Crystal & Symmetry & System & Theory & γ_surf [J m⁻²] \\
\hline
barium calcium tungstate (Ba2CaWO6) & #87 & (110) surface, top layer a half-occupied layer of Ba, then O & r²SCAN & 1.1 \\
PtSnS4 (001) surface & #10 & top layer S, then S and PtSn & r2SCAN+rVV10 & 0.2 \\